1. rock salt InP: M06-SX density of states N(E) averaged over approximately E$_F$ ± 0.2 eV 0.378 states/eV per atom, average Fermi velocity 8.593 10⁵ m/s
2. TaNi$_2$Ga (No. 225): DFT (r2SCAN) density of states N(E) averaged over approximately E$_F$ ± 0.2 eV 0.507 states/eV per atom, average Fermi velocity 4.027 10⁵ m/s